Crystal, Space group, Method, Tuned short-range exact-exchange mixing parameter [%], ⟨r²⟩ − ⟨r⟩² of the Wannier function used for tuning [Å²]
Rb₂LaNb₂O₇Cl, "P4/mmm, #123", an optimally tuned hybrid (PBE-based), 51.7, 1.58
BiNbO4, Pnna, an optimally tuned hybrid (PBE-based), 21.3, 1.19